1. CaIn2S4 [Cccm]: r2SCAN meta-GGA nearest neighbours (In–S) 2.43 Å, nearest neighbours (Ca–S) 3.00 Å
2. UAuSb2 [P4/nmm, tetragonal]: r2SCAN meta-GGA states at the Fermi level per eV per atom of its element (U 6d) 0.20, states at the Fermi level per eV per atom of its element (U 5f) 0.72, states at the Fermi level per eV per atom of its element (Au 5d) 0.039, states at the Fermi level per eV per atom of its element (Sb 5s) 0.019, states at the Fermi level per eV per atom of its element (Sb 5p) 0.16
3. Zr2TiNb [Fm-3m]: r2SCAN meta-GGA mean Bader basin volume (Zr) 19.5 Å³, mean Bader basin volume (Ti) 16.3 Å³, mean Bader basin volume (Nb) 28.2 Å³
4. Cs2LiCmCl6 [Fm-3m, cubic]: r2SCAN+rVV10 nearest neighbours (Li–Cl) 2.56 Å, nearest neighbours (Cm–Cl) 2.69 Å, nearest neighbours (Cs–Cl) 3.71 Å
5. CeAg2TeO6 [R-3, rhombohedral]: r2SCAN meta-GGA field gradient Vzz (O) 10.2 ×10²¹ V/m², field gradient's asymmetry (O) 0.32, quadrupole coupling size (O) 6.32 MHz, highest NQR line (O) 1.86 MHz
6. DyMgPd [P-62m]: r2SCAN meta-GGA wavelength (dip in reflectance) 400 nm, reflectance (dip in reflectance) 39 %
7. Na4MgIn3 [P-4m2, tetragonal]: r2SCAN meta-GGA mean Bader basin volume (Na) 10.4 Å³, mean Bader basin volume (Mg) 16.6 Å³, mean Bader basin volume (In) 46.9 Å³
8. Ni7Au2 [P-31m, trigonal]: r2SCAN meta-GGA magnetic moment 0.57 μB/atom
9. Na2CdIrF8 [Cmmm]: r2SCAN meta-GGA volume 14.3 Å³/atom
10. ZnGaAlTe2Se2 [C2, monoclinic]: r2SCAN+rVV10 electron effective mass 0.35 m_e
11. La12Co5Rh [C2/m, monoclinic]: r2SCAN+rVV10 volume 30.2 Å³/atom
12. Ti3Co2Pt [P4/mmm, tetragonal]: r2SCAN meta-GGA resistivity times mean free path along worst axis 20.5 ×10⁻¹⁶ Ω m², spin polarisation of current 7 %
13. Sc5Ru2 [C2/c, monoclinic]: r2SCAN meta-GGA formation energy -0.40 eV/atom
14. RbTb2Ag3Te5 [Cmcm, orthorhombic]: r2SCAN+rVV10 hole mass (along a) 0.17 m_e, hole mass (along c) 0.58 m_e, hole mass (along b) 1.6 m_e
15. Ti4Sn2BN [P-3m1, trigonal]: r2SCAN meta-GGA field gradient Vzz (Sn) -29.8 ×10²¹ V/m², field gradient's asymmetry (Sn) 0.00, field gradient Vzz (B) 0.09 ×10²¹ V/m², field gradient's asymmetry (B) 0.00, quadrupole coupling size (B) 0.088 MHz, highest NQR line (B) 0.044 MHz
16. CaRh2IrGa4 [R-3m]: r2SCAN meta-GGA absorption of a small sphere in water (400 to 700 nm) 18 μm²/μm³, absorption of a small sphere in water (700 to 1350 nm) 5.6 μm²/μm³
17. Li8Ta2O9 [P-1, triclinic]: r2SCAN meta-GGA volume 9.5 Å³/atom
18. La2Ru3Si5 [P4/mnc, tetragonal]: r2SCAN meta-GGA electrons per atom (filled shells, La 5d) 2.4, band centre from the Fermi level (filled shells, La 5d) -2.76 eV, electrons per atom (filled shells, La 4f) 0.2, band centre from the Fermi level (filled shells, La 4f) -1.88 eV, electrons per atom (filled shells, Ru 4d) 7.5, band centre from the Fermi level (filled shells, Ru 4d) -2.69 eV
19. BaAl2Sn2 [P4/nmm, tetragonal]: r2SCAN meta-GGA permittivity at 633 nm (ε1) 8.6, permittivity at 633 nm (ε2) 21
20. LaTi4Se8 [R-3m, rhombohedral]: HSE06 hybrid DFT computed band gap 0.65 eV
21. Ti2Nb3Zn2 [C2/m, monoclinic]: r2SCAN meta-GGA elastic constant (C44) 46.3 GPa, elastic constant (C55) 49.9 GPa, elastic constant (C66) 41.3 GPa, elastic constant (C15) -10.3 GPa, elastic constant (C25) 7.7 GPa, elastic constant (C35) -1.3 GPa
22. Li7B18Cl [Amm2]: r2SCAN shifted to the HSE06 gap refractive index at long wavelengths 2.53, electronic permittivity 6.39, refractive index at 589 nm 2.69, birefringence at long wavelengths 0.012, birefringence at 589 nm 0.031, onset of direct absorption at 1 per μm 2.82 eV
23. Cd2ZnO3 [Imm2, orthorhombic]: r2SCAN meta-GGA elastic constant (C44) 38.0 GPa, elastic constant (C55) 34.3 GPa, elastic constant (C66) 9.1 GPa
24. C6H9GdO9 [P21, monoclinic]: r2SCAN+rVV10 mean Bader basin volume (Gd) 13.7 Å³, mean Bader basin volume (H) 4.8 Å³, mean Bader basin volume (C) 6.3 Å³, mean Bader basin volume (O) 15.1 Å³
25. C20H40Ag2N2O6S8 [P-1, triclinic]: r2SCAN+rVV10 energy above hull 229 meV/atom, cohesive energy 4.08 eV/atom, density 1.96 g/cm³
26. Li6MnFe2O6 [C2/m, monoclinic]: r2SCAN+U nearest neighbours (Li–O) 1.90 Å, nearest neighbours (Fe–O) 2.06 Å, nearest neighbours (Mn–O) 2.12 Å
27. Zr6MnIr5 [Cmmm, orthorhombic]: r2SCAN meta-GGA states at the Fermi level per eV per atom of its element (Zr 4d) 0.57, states at the Fermi level per eV per atom of its element (Mn 3d) 1.21, states at the Fermi level per eV per atom of its element (Ir 5d) 0.59
28. La8CoRuPt2 [P2/m, monoclinic], 99Ru Mössbauer spectrum: r2SCAN meta-GGA isomer shift against Ru metal (Ru) 0.40 mm/s, quadrupole coupling (Ru) 0.59 mm/s, field gradient Vzz (Ru) 7.66 ×10²¹ V/m², field gradient's asymmetry (Ru) 0.49
29. Na4In3AsS8 [R-3m, rhombohedral]: r2SCAN meta-GGA distance to the next valence band 0.53 eV
30. K2NF7 [P-1, triclinic]: r2SCAN meta-GGA nearest neighbours (N–F) 1.38 Å, nearest neighbours (F–F) 1.95 Å, nearest neighbours (K–F) 2.69 Å
31. CaScAlSiO6 [C2, monoclinic]: r2SCAN meta-GGA gap slope with pressure 19.6 meV/GPa, computed gap slope with log volume -2.20 eV, computed least direct gap slope with log volume -2.62 eV, hydrostatic bulk modulus 112 GPa
32. LiAmF4 [I41/a, tetragonal]: r2SCAN shifted to the HSE06 gap onset of direct absorption at 1 per μm 3.90 eV, computed onset above band gap 0.00 eV, onset of direct absorption at 10 per μm 7.17 eV, direct absorption at 589 nm 0.00 per μm, efficiency of an ideal solar cell 0.5 μm thick by direct absorption 0.1 %